First-principles data

vdW-DF-cx predicts that K3Sb2 (C2/c, monoclinic) (remark: doubtful: it includes the strain energy of another functional's geometry) has a formation enthalpy of -0.5 eV atom⁻¹. HSE gives VMo (Pmmn) a formation enthalpy of -0.1 eV atom⁻¹. rev-vdW-DF2 predicts that Ti4W (P21/m) (remark: doubtful: it includes the strain energy of another functional's geometry) has a formation enthalpy of 0.0 eV atom⁻¹. WC gives LaAsTe (Pnma, orthorhombic) (remark: doubtful: it includes the strain energy of another functional's geometry) a formation enthalpy of -1.3 eV atom⁻¹. SevenNet-0 (machine-learned potential) gives RbLiSnCl6 (P312) a formation enthalpy of -1.5 eV atom⁻¹. HSE gives CdBe2HgTe4 (I-4, tetragonal) a formation enthalpy of -0.4 eV atom⁻¹. r²SCAN predicts that Ag2SiTe3 (Cmc2_1, orthorhombic) has a formation enthalpy of -0.1 eV atom⁻¹. GGA-PBEsol predicts that MgSc2Mn (P4/mmm, tetragonal) has a formation enthalpy of 0.0 eV atom⁻¹. GGA-PBEsol predicts that KAuCl2 (C2/m, monoclinic) has a formation enthalpy of -1.1 eV atom⁻¹. HSE predicts that Ir4Al (I4/m, tetragonal) (remark: doubtful: it includes the strain energy of another functional's geometry) has a formation enthalpy of -0.4 eV atom⁻¹. GGA-PBEsol predicts that ScNi2Ag (P4/mmm, tetragonal) has a formation enthalpy of -0.3 eV atom⁻¹. LDA gives an isolated sheet of TiSn3S8 (P2/m, monoclinic) (1-layer slab) (remark: doubtful: it includes the strain energy of another functional's geometry) a formation enthalpy of -0.7 eV atom⁻¹. GGA-PBEsol gives Pb2HgS3 (C2/m, monoclinic) a formation enthalpy of -0.4 eV atom⁻¹. r²SCAN gives ordered Sr0.5Ca0.5Ga2 (F-43m, cubic) a formation enthalpy of -0.5 eV atom⁻¹. LAK predicts that Sr2Bi2O4BrCl (Pm, monoclinic) (remark: doubtful: it includes the strain energy of another functional's geometry) has a formation enthalpy of -2.2 eV atom⁻¹. HSE06+D3(BJ) gives AlGaSn2Te2 (P2/m, monoclinic) a formation enthalpy of -0.2 eV atom⁻¹. GGA-PBEsol predicts that Tl3AsO4 (P6_3, hexagonal) has a formation enthalpy of -1.1 eV atom⁻¹. GGA-PBEsol predicts that Pd3Au2Al (Cmmm) has a formation enthalpy of -0.5 eV atom⁻¹. GGA-PBEsol gives Cd4FeOSe4 (I-4, tetragonal) a formation enthalpy of -0.5 eV atom⁻¹. optB88-vdW predicts that Ca2ScAgTe4 (P2/m, monoclinic) has a formation enthalpy of -1.2 eV atom⁻¹. N12 predicts that Ir7NiSnGe3 (Cm) (remark: doubtful: it includes the strain energy of another functional's geometry) has a formation enthalpy of -0.2 eV atom⁻¹. r²SCAN predicts that BaZn3Ga (I4mm) has a formation enthalpy of -0.3 eV atom⁻¹. r²SCAN+rVV10 predicts that V4Pd3 (P6/mmm, hexagonal) has a formation enthalpy of 0.0 eV atom⁻¹. optB88-vdW predicts that Ba3Sr2Pd (Immm, orthorhombic) has a formation enthalpy of -0.2 eV atom⁻¹. LDA gives SrCF (C2/m, monoclinic) a formation enthalpy of -2.1 eV atom⁻¹. SevenNet-l3i5 (machine-learned potential) gives ordered Ta0.5Nb0.5W (F-43m, cubic) a formation enthalpy of -0.1 eV atom⁻¹. GGA-PBEsol gives La4Pd2Ag5 (P2/m, monoclinic) a formation enthalpy of -0.4 eV atom⁻¹. LDA predicts that ordered Ga0.2Al0.8N (I-4, tetragonal) (remark: doubtful: it includes the strain energy of another functional's geometry) has a formation enthalpy of -1.6 eV atom⁻¹. r²SCAN+D3(BJ)-ATM+SOC gives TaNbWSi6 (Fmm2, orthorhombic) (remark: doubtful: it includes the strain energy of another functional's geometry) a formation enthalpy of -0.4 eV atom⁻¹. PET-OMat-S (machine-learned potential) gives Y4Ni3PdSi2 (Cm) a formation enthalpy of -0.7 eV atom⁻¹. r²SCAN predicts that B5P2AsBi2 (P1, triclinic) has a formation enthalpy of 0.2 eV atom⁻¹. GGA-PBEsol gives Cd2Hg2S2SeTe (Amm2) a formation enthalpy of -0.3 eV atom⁻¹.